DFT results

AgAlSnSe4 (Imma), Br on the Se site (next to 1 Ag, 2 Al and 1 Sn), substituted fraction x = 1/16; BEEF-vdW; substitution energy: -0.60 eV
BaSn2F5I (Pmma), O substituting for F (site 3 of 3), 1 in 20; SevenNet-l3i5 (machine-learned potential); substitution energy: 2.21 eV
K2NaFeO3 (Cmme), S on the O site (next to 1 Fe), substituted fraction x = 1/12; PBEsol; substitution energy: 1.34 eV
GaAlSb2 (I-42d), Hg substituting for Al, 1 in 10; r2SCAN+SOC (remark: doubtful: it includes the strain energy of another functional's geometry); substitution energy: 0.97 eV